formula & space group & theory & remark & result \\
\hline
La5Si2P2 & Cmce & r²SCAN+rVV10 & - & volume 26.7 Å³/atom \\
monoclinic K$_{2}$LaHoS$_{4}$ & P2/m & HSE06 & 4f levels left out & calculated band gap 3.29 eV \\
monoclinic Li$_{5}$AmO$_{6}$ & C2/m & HSE06 & - & calculated least direct gap 2.07 eV \\
orthorhombic ScFeGa & Imma & r²SCAN & - & electrons per atom (filled shells, Ga 4p) 2.7; band centre from the Fermi level (filled shells, Ga 4p) -3.13 eV \\